Calculated properties

Crystal, Space group, Functional, Result
AgFr2PS4, "P-1, No. 2", r2SCAN+rVV10, shortest P–S bond length 2.03 Å; shortest Ag–S bond length 2.46 Å; shortest Fr–S bond length 3.46 Å
Mn2AgCsI8, "R-3, No. 148", r2SCAN+U+rVV10, shortest Mn–I bond length 2.66 Å; shortest Ag–I bond length 2.92 Å; shortest Cs–I bond length 4.13 Å
PdBi, P21/c, r2SCAN, shortest Pd–Bi bond length 2.85 Å; smallest palladium–palladium separation d_min 2.88 Å
PtMoTi3, "Cmcm, No. 63", r2SCAN, shortest Ti–Mo bond length 2.68 Å; shortest Ti–Pt bond length 2.68 Å
HoTlSe2, "R-3m, No. 166", r2SCAN+rVV10, shortest Ho–Se bond length 2.85 Å; shortest Tl–Se bond length 3.28 Å
FeAsO4, "P3121, No. 152", r2SCAN+U, shortest As–O bond length 1.68 Å; shortest Fe–O bond length 1.87 Å
SnCuAs2, "Pmn21, No. 31", r2SCAN, shortest Cu–As bond length 2.35 Å; shortest Sn–As bond length 2.61 Å
InZnTlS3, "P21/m, No. 11", r2SCAN+rVV10, shortest Zn–S bond length 2.31 Å; shortest In–S bond length 2.59 Å; shortest Tl–S bond length 3.13 Å
BaV2P2, I4/mmm, r2SCAN, shortest V–P bond length 2.41 Å; shortest Ba–P bond length 3.36 Å
PuCuCsTe3, "Cmcm, No. 63", r2SCAN+rVV10, shortest Cu–Te bond length 2.60 Å; shortest Pu–Te bond length 3.01 Å; shortest Cs–Te bond length 3.77 Å
Sn2ZnPdBa, "I-4m2, No. 119", r2SCAN, shortest Pd–Sn bond length 2.72 Å; shortest Zn–Sn bond length 2.72 Å; shortest Ba–Sn bond length 3.65 Å
Ru3VTa4, "Pmmm, No. 47", r2SCAN, shortest Ta–V bond length 2.66 Å; shortest Ta–Ru bond length 2.69 Å
Ag2Mg2Y, "P-3m1, No. 164", r2SCAN, shortest Mg–Ag bond length 2.70 Å; shortest Y–Ag bond length 2.95 Å
Zn3RuTi4, "P4/mmm, No. 123", r2SCAN, shortest Ti–Ru bond length 2.66 Å; shortest Ti–Zn bond length 2.70 Å
Mo3ZrMgO12, "Pna21, No. 33", r2SCAN, shortest Mo–O bond length 1.73 Å; shortest Mg–O bond length 2.05 Å; shortest Zr–O bond length 2.05 Å
Li5NIBr, Imm2, r2SCAN, shortest Li–N bond length 1.90 Å; shortest Li–Br bond length 2.77 Å; shortest Li–I bond length 2.80 Å
PdYBC, "P4/nmm, No. 129", r2SCAN, shortest B–C bond length 1.47 Å; shortest Pd–B bond length 2.25 Å; shortest Y–C bond length 2.40 Å
Be2GeCl6, "C2/c, No. 15", r2SCAN, shortest Be–Cl bond length 2.00 Å; shortest Ge–Cl bond length 2.42 Å
In4HgTe2Se, "P2/m, No. 10", r2SCAN+rVV10, shortest In–Se bond length 2.90 Å; shortest Hg–In bond length 2.93 Å; shortest In–Te bond length 3.10 Å
LaGaGe2O7, P21/c, r2SCAN, shortest Ge–O bond length 1.71 Å; shortest Ga–O bond length 1.85 Å; shortest La–O bond length 2.40 Å
Sn5Ba, "Immm, No. 71", r2SCAN, smallest tin–tin separation d_min 2.93 Å; shortest Ba–Sn bond length 3.68 Å
TiMnCa2O6, "I4/m, No. 87", r2SCAN+U, shortest Mn–O bond length 1.89 Å; shortest Ti–O bond length 1.94 Å; shortest Ca–O bond length 2.42 Å
Ga3InPt4Ca2, "P-4m2, No. 115", r2SCAN, shortest Pt–Ga bond length 2.46 Å; shortest Pt–In bond length 2.67 Å; shortest Ca–Pt bond length 3.18 Å
PtNi4Fe3, "Pmma, No. 51", r2SCAN, smallest nickel–nickel separation d_min 2.48 Å; shortest Fe–Ni bond length 2.50 Å; shortest Fe–Pt bond length 2.56 Å
SnInSb2, "R-3m, No. 166", r2SCAN+rVV10, shortest In–Sb bond length 3.04 Å; shortest Sn–Sb bond length 3.04 Å
Ba3NbV2O9, Cm, r2SCAN+U, shortest V–O bond length 1.81 Å; shortest Nb–O bond length 1.96 Å; shortest Ba–O bond length 2.82 Å
SnGaAgS4, "I-4, No. 82", r2SCAN+rVV10, shortest Ga–S bond length 2.28 Å; shortest Sn–S bond length 2.41 Å; shortest Ag–S bond length 2.53 Å
Ga2LaSr, "Amm2, No. 38", r2SCAN, smallest gallium–gallium separation d_min 2.65 Å; shortest La–Ga bond length 3.26 Å; shortest Sr–Ga bond length 3.31 Å
ZnAuRhMg, "F-43m, No. 216", r2SCAN, shortest Mg–Au bond length 2.69 Å; shortest Mg–Rh bond length 2.69 Å; shortest Rh–Zn bond length 2.69 Å
In2AuNa3, "Fd-3m, No. 227", r2SCAN, shortest Au–In bond length 2.93 Å; shortest Na–In bond length 3.23 Å
Al8PtSc2, "P4/mmm, No. 123", r2SCAN, shortest Pt–Al bond length 2.52 Å; smallest aluminum–aluminum separation d_min 2.83 Å; shortest Sc–Al bond length 2.89 Å
AlGa2CuIr2Zr3, "Amm2, No. 38", r2SCAN, shortest Cu–Al bond length 2.52 Å; shortest Cu–Ga bond length 2.53 Å; shortest Ir–Al bond length 2.67 Å; shortest Zr–Ir bond length 2.76 Å